Y3Cu2Ga (space group P21/m, No. 11) by r²SCAN+rVV10 → net magnetization 0.00 μ_B/atom
Sr3Ga2O6 (space group R-3m) by DFT-r2SCAN → net magnetization 0.00 μ_B/atom
stannite Cu2CdSnSe4 by DFT-PBEsol → net magnetization 0.00 μ_B/atom
CaYIO6 (space group P-31c) by DFT-r2SCAN → net magnetization 0.00 μ_B/atom
Ni3Zn (space group P63/mmc, No. 194) by DFT-r2SCAN → net magnetization 0.38 μ_B/atom
ZrTi4N6 (space group Cmcm, No. 63) by DFT-PBEsol → net magnetization 0.00 μ_B/atom
Ni7O8 (space group Fm-3m, No. 225) by r²SCAN+U+rVV10 → net magnetization 0.00 μ_B/atom
LaFe2Ge2 (space group I4/mmm, No. 139) by DFT-r2SCAN → net magnetization 1.09 μ_B/atom
L12 DyAl3 by DFT-r2SCAN (remark: 4f moments left out) → net magnetization 0.00 μ_B/atom
Lu3HgN (space group Pm-3m) by DFT-r2SCAN → net magnetization 0.00 μ_B/atom
Tb3GaS2 (space group Immm, No. 71) by DFT-HSE06 (remark: 4f moments left out) → net magnetization 0.00 μ_B/atom
NiRu3 (space group Fm-3m, No. 225) by DFT-r2SCAN → net magnetization 0.70 μ_B/atom
CeIn3 (space group Pm-3m, No. 221) by DFT-r2SCAN → net magnetization 0.00 μ_B/atom
GeTeS (space group P21/c, No. 14) by r²SCAN+rVV10 → net magnetization 0.00 μ_B/atom
BiInS (space group C2/m, No. 12) by vdW-DF3-opt2 → net magnetization 0.00 μ_B/atom
Hf24SnSi7O64 (space group P-42m, No. 111) by DFT-r2SCAN → net magnetization 0.00 μ_B/atom
MgZnSn2(SO4)6 (space group R3, No. 146) by r²SCANh → net magnetization 0.00 μ_B/atom
ZrNb2Te6 (space group P-31m, No. 162) by rev-vdW-DF2 → net magnetization 0.00 μ_B/atom
La2TaNb(PO4)4(SO4)2 (space group P1) by DFT-HSE06 → net magnetization 0.00 μ_B/atom
BaPt4Ge12 (space group Im-3) by r²SCAN+rVV10 → net magnetization 0.00 μ_B/atom
GaSiO3 (space group I41/a, No. 88) by DFT-r2SCAN → net magnetization 0.00 μ_B/atom
La8Sc7MoO24 (space group P-1, No. 2) by DFT-HSE06 → net magnetization 0.00 μ_B/atom
CaGa5 (space group P6/mmm, No. 191) by r²SCAN+rVV10 → net magnetization 0.00 μ_B/atom
K2GeSe3 (space group P-1, No. 2) by DFT-r2SCAN → net magnetization 0.00 μ_B/atom
Ni5P2 (space group P63cm, No. 185) by DFT-r2SCAN → net magnetization 0.00 μ_B/atom
Ir2Ga (space group Pnma, No. 62) by DFT-r2SCAN → net magnetization 0.00 μ_B/atom
MnCu5 (space group C2/m, No. 12) by DFT-r2SCAN → net magnetization 0.69 μ_B/atom
Sb3AsTe6 (space group R3m) by r²SCANh → net magnetization 0.00 μ_B/atom
In3GaO6 (space group R-3, No. 148) by r²SCAN+rVV10 → net magnetization 0.00 μ_B/atom
ScGaN2 (space group Pna21, No. 33) by DFT-r2SCAN → net magnetization 0.00 μ_B/atom
Mn4Fe3Al (space group Fmmm, No. 69) by DFT-r2SCAN → net magnetization 0.57 μ_B/atom
NiS2O6F2 (space group P-3) by r²SCAN+U (remark: the magnetic order is undecided) → net magnetization 0.18 μ_B/atom